Calculated properties

Calculations on diamond (Fd-3m) with As on 0.781% of the C sites (1.4×10²¹ cm⁻³) (periodic array of neutral dopants, at the undoped r2SCAN lattice) with r2SCAN yield a mean linear lattice strain if the cell were freed of 0.562 % and a linear lattice strain per dopant density of 4.05 Å³.
Calculations on selenium-doped SiGe (F-43m) with a dopant concentration of 3.7×10²⁰ atoms/cm³ (1.56% of the germanium replaced) (ordered alloy host at its undoped r2SCAN lattice constants, with a periodic neutral impurity array) with r2SCAN (remark: not checked against measurements) yield a mean linear lattice strain if the cell were freed of 0.052 %, a linear lattice strain per dopant density of 1.41 Å³ and a theoretical change in the band gap from the dopants' lattice strain alone of 0.002 eV.
Calculations on anatase-phase TiO2 (space group I41/amd) with 6.25% of the Ti atoms replaced by Zr (1.8×10²¹ cm⁻³) (neutral dopants in a periodic supercell, undoped r2SCAN lattice parameters) with r2SCAN (remark: not checked against measurements) yield a mean linear lattice strain if the cell were freed of 0.542 %, a lattice strain along c if the cell were freed of 0.917 %, a lattice strain perpendicular to c if the cell were freed of 0.355 %, a linear lattice strain per dopant density of 2.96 Å³ and a theoretical change in the band gap from the dopants' lattice strain alone of 0.002 eV.
Calculations on P63mc 4H-SiC with 0.781% substitution of Si by Bi (3.8×10²⁰ cm⁻³) (periodic array of neutral dopants, site beside 4 C (quasi-cubic), at the undoped r2SCAN lattice, site symmetry 3m) with r2SCAN (remark: not checked against measurements; another form is close in energy, and other methods may prefer it) yield a mean linear lattice strain if the cell were freed of 0.187 %, a lattice strain along c if the cell were freed of 0.198 %, a lattice strain perpendicular to c if the cell were freed of 0.182 %, a linear lattice strain per dopant density of 4.96 Å³ and a theoretical change in the band gap from the dopants' lattice strain alone of 0.000 eV.
Calculations on HfS2 (P-3m1) with P on 2.08% of the S sites (6.2×10²⁰ cm⁻³) (periodically doped layered bulk, dopants neutral, r2SCAN+rVV10 cell kept as before doping) with r2SCAN+rVV10 (remark: not checked against measurements) yield a mean linear lattice strain if the cell were freed of -0.066 %, a lattice strain along c if the cell were freed of -0.452 %, a lattice strain perpendicular to c if the cell were freed of 0.126 %, a linear lattice strain per dopant density of -1.07 Å³ and a theoretical change in the band gap from the dopants' lattice strain alone of -0.012 eV.
With r2SCAN, we obtain for Pmc21 MgZnO2 doped with 1.3×10^21 cm^-3 Sn on Mg sites (6.25% substitution) (ordered alloy host at its undoped r2SCAN lattice constants, with a periodic neutral impurity array) (remark: not checked against measurements) a mean linear lattice strain if the cell were freed of 0.455 %, a lattice strain along a if the cell were freed of 0.236 %, a lattice strain along b if the cell were freed of 0.199 %, a lattice strain along c if the cell were freed of 0.930 %, a linear lattice strain per dopant density of 3.44 Å³ and a theoretical change in the band gap from the dopants' lattice strain alone of -0.052 eV.
With r2SCAN, we obtain for GaN (space group P63mc) doped with 1.2×10²¹ cm⁻³ Ca (2.78% of the Ga sublattice) (neutral dopants in a periodic supercell, undoped r2SCAN lattice parameters) (remark: not checked against measurements) a mean linear lattice strain if the cell were freed of 0.441 %, a lattice strain along c if the cell were freed of 0.357 %, a lattice strain perpendicular to c if the cell were freed of 0.482 %, a linear lattice strain per dopant density of 3.61 Å³ and a theoretical change in the band gap from the dopants' lattice strain alone of -0.085 eV.
Calculations on GaSb (F-43m) with Al on 3.12% of the Ga sites (5.5×10²⁰ cm⁻³) (periodic array of neutral dopants, at the undoped r2SCAN+rVV10 lattice) with r2SCAN yield a mean linear lattice strain if the cell were freed of 0.027 % and a linear lattice strain per dopant density of 0.49 Å³.
With r2SCAN, we obtain for Si:Be (Fd-3m, 3.12 at.% substitutional, N_Be = 1.5×10²¹ cm⁻³) (neutral dopants in a periodic supercell, undoped r2SCAN lattice parameters) a mean linear lattice strain if the cell were freed of -0.332 % and a linear lattice strain per dopant density of -2.14 Å³.
Calculations on GaP (F-43m) with Ge on 3.12% of the P sites (7.7×10²⁰ cm⁻³) (periodic array of neutral dopants, at the undoped r2SCAN lattice) with r2SCAN (remark: not checked against measurements) yield a mean linear lattice strain if the cell were freed of 0.142 %, a linear lattice strain per dopant density of 1.84 Å³ and a theoretical change in the band gap from the dopants' lattice strain alone of 0.007 eV.
With r2SCAN, we obtain for Sn-doped AlN (P63mc, 1.39% of Al sites substituted, 6.7×10²⁰ cm⁻³) (neutral dopants in a periodic supercell, undoped r2SCAN lattice parameters) (remark: not checked against measurements) a mean linear lattice strain if the cell were freed of 0.263 %, a lattice strain along c if the cell were freed of 0.385 %, a lattice strain perpendicular to c if the cell were freed of 0.203 %, a linear lattice strain per dopant density of 3.95 Å³ and a theoretical change in the band gap from the dopants' lattice strain alone of -0.063 eV.
Calculations on cubic BN (F-43m) with Si/(Si+B) = 3.12% (2.7×10²¹ cm⁻³) (neutral dopants in a periodic supercell, undoped r2SCAN lattice parameters) with r2SCAN (remark: not checked against measurements) yield a mean linear lattice strain if the cell were freed of 0.650 %, a linear lattice strain per dopant density of 2.45 Å³ and a theoretical change in the band gap from the dopants' lattice strain alone of -0.026 eV.